A C atom (in C5H9N2, which has no bond to the surface; bonded to H and 2 N) of reacted 1,3-dimethylimidazol-2-ylidene (turned into C5H9N2 (with H from the slab, with no bond to the surface)) on Si(100)-(2×1), with one OH and one H on each dimer, and every OH on the same side of the row (coverage 0.85 per nm²) was studied in HSE06 ΔSCF on r²SCAN+rVV10 geometries (remark: other products may be lower; less sure, as electrons probably drifted into a level that the hole pulls down), where its C 1s binding energy (referenced to the vacuum level of the adsorbate-free surface, calibrated to one measured line) equals 292.08 eV.
Within r²SCAN ΔSCF on r²SCAN+rVV10 geometries, a C atom (bonded to 2 H and 2 C) of gaseous N,N-dimethylpropylamine (NMe2Pr) (isolated molecular species) is found to have a C 1s XPS binding energy on the vacuum scale with single-line experimental calibration of 290.46 eV, a C 1s BE shift from C with 4 bonded H neighbors in CH4 vapor of -0.38 eV, a C 1s binding-energy shift excluding final-state relaxation, relative to C coordinated to 4 H in gaseous CH4 of 0.42 eV and a C 1s core-level shift minus its initial-state part, relative to C bonded to 4 H in gas-phase CH4 of -0.80 eV.
Within RPBE ΔSCF on r²SCAN+rVV10 geometries, a C atom (bonded to 4 C) of intact adsorbed dicobalt hexacarbonyl tert-butylacetylene on Ir(111), with a quarter layer of O in fcc hollows (2×2) (coverage 0.98 per nm²) (remark: its lab check passed, but had no case like this; at best metastable, as a reacted form is lower) is found to have a C 1s core-level binding energy (CLBE, Fermi-level reference, aligned to one measured peak) of 285.06 eV.
Within HSE06 ΔSCF on r²SCAN+rVV10 geometries, a C atom (in C5H13O2Si; bonded to 2 H and 2 C) of the adsorbed product of the step O-H* + Si(nPr)(OMe)3 → O-Si(nPr)(OMe)2* + MeOH on OH-terminated m-HfO2(-111) (terminal OH: 2.3 nm⁻², bridging OH: 2.3 nm⁻²) (adsorbed at a surface density of 0.76 × 10¹⁴ per cm²) (remark: its lab check passed, but had no case like this; the product may have lower forms) is found to have a C 1s binding energy (referenced to the vacuum level of the adsorbate-free surface, calibrated to one measured line) of 289.74 eV.
Within PBEsol ΔSCF on r²SCAN+rVV10 geometries, a C atom (in a molecule with no bond to the surface; bonded to 2 H and 2 C) of intact adsorbed EtCOOH on amorphous SiO2 with 4.1 OH per nm² (coverage 0.69 per nm²) (remark: its lab check passed, but had no case like this; one small patch, and a learned potential made the glass; the surface is metastable, as it has a lower form) is found to have a C 1s binding energy (referenced to the vacuum level of the adsorbate-free surface, calibrated to one measured line) of 290.53 eV.
A C atom (in CHO2; bonded to H and 2 O) of reacted HCOOH (split into CHO2 (on Mg) and H (on O)) on clean MgO(100) (adsorbed at a surface density of 0.71 × 10¹⁴ per cm²) was studied in HSE06 ΔSCF on r²SCAN+rVV10 geometries (remark: other products may be lower; less sure, as electrons probably drifted into a level that the hole pulls down), where its C 1s binding energy (referenced to the vacuum level of the adsorbate-free surface, calibrated to one measured line) equals 293.10 eV.
A C atom (bonded to 3 H and P; one of 3 alike) of gaseous trimethylphosphine (PMe3) (isolated molecular species) was studied in PBEsol ΔSCF on r²SCAN+rVV10 geometries, where its C 1s XPS binding energy on the vacuum scale with single-line experimental calibration equals 290.33 eV and its C 1s BE shift from C with 4 bonded H neighbors in CH4 vapor equals -0.51 eV.
A C atom (bonded to H and 2 O) of intact adsorbed HCOOH on pristine CoSi2(111) terminated by a complete Si–Co–Si triple layer (adsorbed at a surface density of 0.91 × 10¹⁴ per cm²) was studied in PBEsol ΔSCF on r²SCAN+rVV10 geometries (remark: its lab check passed, but had no case like this; at best metastable, as a reacted form is lower), where its C 1s core-level binding energy (CLBE, Fermi-level reference, aligned to one measured peak) equals 287.34 eV.
Within PBEsol ΔSCF on r²SCAN+rVV10 geometries, a C atom (in CO; bonded to O, and to 3 Pt of the surface) of the adsorbed product of the step Ru(dmbd)(CO)3 → Ru(dmbd)(CO)2* + CO* (dmbd = 2,3-dimethylbutadiene) on adsorbate-free Pt(111) (adsorbed at a surface density of 0.94 × 10¹⁴ per cm²) (remark: its lab check passed, but had no case like this; the program warned about the relaxation's electronic state; the product may have lower forms) is found to have a C 1s core-level binding energy (CLBE, Fermi-level reference, aligned to one measured peak) of 285.90 eV.
Within HSE06 ΔSCF on r²SCAN+rVV10 geometries, a C atom (in C4H12NSi; bonded to 3 H and N; one of 2 alike) of the adsorbed product of the step SiMe2(NMe2)2 → SiMe2(NMe2)* + NMe2* on clean α-Al2O3(0001) (adsorbed at a surface density of 0.73 × 10¹⁴ per cm²) (remark: its lab check passed, but had no case like this; the product may have lower forms) is found to have a C 1s binding energy (referenced to the vacuum level of the adsorbate-free surface, calibrated to one measured line) of 290.72 eV.
A C atom (bonded to O and Ru of the surface) of reacted CF (split into CO (with O from the slab, on Ru) and F (on Ru)) on O-precovered Ru(0001) (0.25 ML, hcp sites, 2×2) (adsorbed at a surface density of 0.99 × 10¹⁴ per cm²) was studied in PBEsol ΔSCF on r²SCAN+rVV10 geometries (remark: its lab check passed, but had no case like this; other products may be lower), where its C 1s core-level binding energy (CLBE, Fermi-level reference, aligned to one measured peak) equals 285.64 eV.
Within RPBE ΔSCF on r²SCAN+rVV10 geometries, a C atom (bonded to 2 H, C and Ru, and to 2 W of the surface) of intact adsorbed (2,4-dimethylpentadienyl)(ethylcyclopentadienyl)ruthenium on adsorbate-free W(110) (adsorbed at a surface density of 0.88 × 10¹⁴ per cm²) (remark: its lab check passed, but had no case like this; partly dissociated, with a bond stretched by over 18%) is found to have a C 1s core-level binding energy (CLBE, Fermi-level reference, aligned to one measured peak) of 284.64 eV.